DFT results

B3LYP-D4/C-PCM predicts that intermediate 2 of the aqueous Si(OH)₃-OSiH₃ + H₃PO₄ reaction (Si-O bond breaking, cluster model of SiO₂) (6 further explicit waters, etchant at 1 mol/L, associative path; at this point: adduct) (remark: a structure keeps a stray imaginary mode) has a Si–O(leaving group) distance of 1.868 Å. RPBE at r²SCAN's lattice gives a defect pair of an Al substitutional on Hf and a N substitutional on O in ferroelectric orthorhombic HfO₂ (charge +3, at a 3-fold site of O, C1 symmetry, local vibrational mode: the 2nd highest of 2, an asymmetric O-N-O stretch) (remark: its lab check passed, but had no case like this) a harm. freq. of 908 cm-1. RPBE//rev-vdW-DF2 predicts that Ir(CH2CHCH2)2(CH2CHCH) adsorbed on Ir(100) (remark: the same calculation in rev-vdW-DF2 missed its lab check) has a formation energy (reference species: Ir(s), CH₄(g), H₂(g)) of 9.36 eV. RPBE predicts that LuCu₂ intermetallic (space group #74) (remark: not checked against measurements) has a ρλ along the a axis at constant λ of 8.40 ×10⁻¹⁶ Ω m², a product of bulk resistivity and electron mean free path for current along b, with constant mean free path of 16.3 ×10⁻¹⁶ Ω m², a product of bulk resistivity and electron mean free path for current along c, with constant mean free path of 15.4 ×10⁻¹⁶ Ω m² and a ρλ averaged over directions at constant λ of 12.2 ×10⁻¹⁶ Ω m². r²SCAN+rVV10 predicts that a 3-atom Ru nanocluster on the Si(100)-(2×1) surface whose dimer atoms are each terminated by one Cl (lowest-energy structure found, surface reactions included) (remark: this method missed its lab check; an atom lies within the surface; may include a change of the surface itself; it reacts with the surface, and a lower structure may well be missing) has a cluster binding energy per atom vs. separated adatoms on the surface (positive = bound) of 0.56 eV. PBEsol predicts that the band of the W-F stretch of F bonded to W (one mode per cell) at the reacting site after the step WF4* → WF3* + F* (earlier: WF6 dissociates at its bond to F, then the fragment gives F to the face) on clean Ru(0001) (slab model with a cell area of 1.0 nm²) (remark: not checked against measurements; the product may have lower forms) has a per-cell infrared absorption intensity for light polarized normal to the surface of 90 km/mol. DD-PBE0 on HSE06 geometries gives a defect pair of a Cl substitutional on C and a vanadium substitutional on Si in 4H-SiC (4H polytype, charge -1, spin 3/2, on the hexagonal site of C and the hexagonal site of Si, about Cs symmetry, nucleus: V with 3 C at 1.99 to 2.00 Å and 1 Cl at 2.34 Å, part of the defect and with the most spin) (remark: transition-metal guests' couplings missed their lab check; the orbital term is left out, and may be large) a Fermi contact contribution to the ⁵¹V hyperfine coupling of 49.5 MHz and a ⁵¹V anisotropic hyperfine coupling constant b (A∥ = A_iso + 2b) of 41.3 MHz. HSE06-D3(BJ)//r²SCAN+rVV10 gives the etch step *Ga + *NH2 + HF(g) → *Ga-F + NH3(g) (HF turning NH2 into NH3; once the site has reacted with 1 HF) on GaN(101̄0) with coadsorbed NH₂ (one on each surface Ga) and H (one on each surface N) (lateral cell size: 0.99 nm²) (remark: the saddle covers only a later part of the step; the saddle may be that of another motion) a theoretical HOMO–LUMO gap of the thin slab at the transition state, including surface states of 3.48 eV. r²SCAN + transition-state theory predicts that H_i in low-density a-InGaZnO₄ (ρ = 4.75 g/cm³) (model 1 (168 atoms/cell)) (remark: a learned potential made the glass; the activation energy is too high, to judge by measurements) has a log10 D_eff [cm²/s] (T = 100 °C, EF = CBM, trapping at q = -1) of -15.4. RPBE on r²SCAN geometries gives Ir diffusion via vacancies in cobalt silicide CoSi₂ (space group #225) (Co-site substitutional–vacancy pair, vacancy also on the Co site) (remark: not checked against measurements; an upper bound; activation energies built on it missed their lab check) a 3D migration barrier of 2.20 eV and an energy of the highest solute–vacancy exchange transition state above the lowest-energy solute–vacancy pair of 1.65 eV. LAK with a full core hole on r²SCAN geometries predicts that an O atom (neighbours Zn at 1.89 Å (which has 3 O), Zn at 1.94 Å (4 O), Zn at 1.98 Å (4 O), Zn at 2.00 Å (4 O); 3.04 Å from the defect) at an O vacancy (charge +2; the missing O was bonded to 1 In and 3 Zn; nearest metals Zn at 2.4 Å, Zn at 2.5 Å, Zn at 2.7 Å, Zn at 3.1 Å and In at 3.1 Å) in amorphous indium zinc oxide with an atomic In:Zn ratio of 1:5 (1 eV smearing, energy calibration from the experimental ZnO peak position) (remark: such values missed their lab check; a learned potential made the glass; includes a lasting rearrangement of the glass) has an oxygen K-edge XAS onset (0.25 Mb cross-section threshold) of 531.79 eV, an O K-edge XAS intensity-weighted average energy (IWAE, 528–548 eV) of 538.67 eV, an O K-edge NEXAFS peak position (1st of 2) of 533.6 eV and an O K-edge XAS peak position (peak 2 of 2) of 537.7 eV. r²SCAN ΔSCF on r²SCAN+rVV10 geometries gives a surface Ti atom (bonded to 5 O, and to O of the adsorbate; 1.3 Å below the adsorbate-free surface's top heavy atom; one of 2 alike) beside reacted acetic acid (split into C2H3O2 (on Ti) and H (on O)) on TiO₂(110) (rutile, clean surface) (coverage 0.87 × 10¹⁴ cm⁻²) (remark: other products may be lower; less sure for a transition metal in a compound) an initial-state contribution to the Ti 2p3/2 core-level shift relative to the substrate peak of 0.19 eV. r2SCAN gives cubic SrTiO3 (Pm-3m) with Nb on 6.25% of the Ti sites (1.0×10²¹ cm⁻³) (periodic array of neutral dopants, at the undoped r2SCAN lattice, no spin-orbit coupling) (remark: the same calculation in HSE06 missed its lab check; forms that distort the whole host were lower) a theoretical shift in bandgap energy from the undoped to the doped crystal (host-like band edges) of 0.093 eV. r2SCAN gives an H atom (of a hydroxyl; nearest O at 0.998 and 1.79 Å; its O has In at 2.12 Å (which has 6 O), In at 2.17 Å (6 O), In at 2.34 Å (6 O)) at interstitial H (charge +1; as a hydroxyl; nearest metals In at 2.4 Å, In at 2.4 Å, In at 2.7 Å, Ga at 2.7 Å and Ga at 2.9 Å) in amorphous indium gallium oxide with an atomic In:Ga ratio of 2:1 (remark: such values missed their lab check, which had only other elements; a learned potential made the glass) an electric quadrupole coupling constant C_Q of the ²H nucleus of 0.199 MHz and an electric field gradient asymmetry parameter of 0.08. HSE06 ΔSCF on r²SCAN+rVV10 geometries gives a Cl atom (bonded to N of the surface) of reacted ClF3 (split into Cl (on N) and 3 × F (on Si)) on clean β-Si₃N₄(0001) surface (coverage 0.67 × 10¹⁴ cm⁻²) (remark: not checked against measurements; the surface is metastable, as it has a lower form; other products may be lower; less sure, as electrons probably drifted into a level that the hole pulls down) a XPS chemical shift of Cl 2p3/2 vs. Cl bonded to 3 F in ClF₃(g) of -6.75 eV. r2SCAN predicts that an O atom (bonded to 2 Ga and 1 Zn; 3.05 Å from the defect) at interstitial H (charge -1; as H on metal; nearest metals Ga at 1.5 Å, Ga at 2.4 Å, Ga at 2.6 Å, Ga at 3.0 Å and Ga at 3.1 Å) in amorphous Ga-Zn oxide (Ga:Zn = 5:1) (remark: such values missed their lab check; a learned potential made the glass; usually not the lowest form at this charge) has a ¹⁷O C_Q of 5.78 MHz and an electric field gradient asymmetry parameter of 0.20. r²SCAN with semicore states gives an O atom (bonded to 3 Ga at 1.84 to 2.00 Å) (the lower in coupling of 2 such) in Ga₂O₃ with an amorphous structure (defect-free quenched configuration #8) (remark: such values missed their lab check; a learned potential made the glass; the sign means little, as η is near 1) a ¹⁷O C_Q of 5.28 MHz. PBE0-D3(BJ)/SMD//B3LYP-D4 with no outer waters predicts that the electrochemical reduction of [Sn(C₆H₅O₇)(OH)₂(H₂O)]⁻(aq) to [Sn(C₆H₅O₇)(H₂O)]⁻(aq) + 2 H₂O by 2 e⁻ and 2 H⁺ (ligand, in any protonation state: citrate) (remark: the same calculation in ωB97M-V/SMD missed its lab check; the method's mean absolute error on like measurements is 0.38 V) has an E⁰ vs. standard hydrogen electrode of 0.32 V. HSE06 gives a defect pair of a Ca substitutional on Al and the H interstitial in α-Al₂O₃ (charge +2, spin 1, about C1 symmetry, nucleus: Al with 6 O at 1.80 to 2.19 Å, 2.19 Å from the atom with the most spin) a ²⁷Al CQ of -6.65 MHz, an asymmetry parameter η of 0.82, a Voronoi spin population of the atom of -0.006 electrons, a net s-electron spin within the atom's projector augmented-wave sphere of -0.003 electrons, a p-orbital spin population in the atom's PAW sphere of -0.004 electrons and a d-projected spin magnetization within the atom's PAW sphere of -0.001 electrons. RPBE//r²SCAN+rVV10 gives the reaction GeH3C4H9(g) → GeH2C4H9* + H* (dissociative adsorption) at neighbouring atoms of two dimers in one row (bare Ge and bare Ge) on unpassivated, adsorbate-free Ge(001) surface, 2×1 (2.56 nm² simulation cell) (remark: r2SCAN+rVV10 missed its lab check on barriers; a state with two lone dangling bonds may have a lower, spin-polarized form) a surface reaction barrier from the adsorbed reactant, E_act of 0.69 eV, a saddle-point energy relative to the separated reactants of 0.99 eV, a reverse activation barrier Ea(rev) of 1.47 eV and a ΔE‡_overall, largest rise from any state to a subsequent one of 0.99 eV. r²SCAN-D4/SMD//B3LYP-D4 gives the aqueous cleavage of the Si-C bond of Si(OH)2F-CH3 (a cluster model of a low-k organosilicate) by two HF (3 further explicit waters, etchant at 1 mol/L, its parts already together, an alternative to the lowest path found, associative path) (remark: this method missed its lab check) an activation free energy at 25 °C (largest rise from the reactants or any earlier minimum) of 134.6 kJ mol⁻¹. r²SCAN+rVV10 gives the reaction O-H* + POCl3 → O-POCl2* + HCl (first ligand exchange) on α-cristobalite SiO2(101) with 4.9 single silanols per nm² (1.63 nm² cell) a newly formed P–O bond distance in the final state of 1.55 Å. TASK predicts that an O vacancy with 2 La in place of 2 Hf beside it near the interface of amorphous HfO2 on amorphous In2O3 (5.4 Å into the amorphous HfO2 from interface 1) (remark: one site in one model; a metastable level in HSE06; involves a charge at which the stack's own anions bond to each other; the same calculation in HSE06 missed its lab check) has an ε(+2/+1) − E_VBM, a-In₂O₃ of 0.81 eV. HSE06 predicts that a defect pair of a Si substitutional on Y and an O-site vacancy in cubic Y₂O₃ (space group #206) (charge 0, spin 1/2, on the Y site with 6 O at a mean 2.28 Å, about C1 symmetry, nucleus: Si with 2 O at 1.68 to 1.69 Å, part of the defect and with the most spin) (remark: this charge is never the stable one; the isotropic part lacks core polarization) has a ²⁹Si HFC Axx (principal value of smallest magnitude) of -65.3 MHz, an intermediate-magnitude principal value of the ²⁹Si hyperfine tensor of 71.6 MHz and a largest-magnitude principal value of the ²⁹Si hyperfine tensor of 81.0 MHz.